product complex of the gas-phase ligand exchange Ni(acac)2 + AlH(CH3)2 → NiH(acac) + Al(acac)(CH3)2, triplet; acac: acetylacetonate by ωB97X-D3(BJ) → length of the additional O-Al bond between the two reactants 1.85 Å, bond order (Mayer) of the additional O···Al bonding interaction between the reactants 0.60, total Hirshfeld charge of the reactant 1 fragment 0.16 e, net spin population (α − β) on the first reactant moiety 1.83
reactant complex of the gas-phase ligand exchange MoO2(acac)2 + Al(CH3)3 → MoO2(acac)(CH3) + Al(acac)(CH3)2, singlet; acac: acetylacetonate by ωB97X-V → length of the additional O-Al bond between the two reactants 1.97 Å, bond order (Mayer) of the additional O···Al bonding interaction between the reactants 0.42, total Hirshfeld charge of the reactant 1 fragment 0.34 e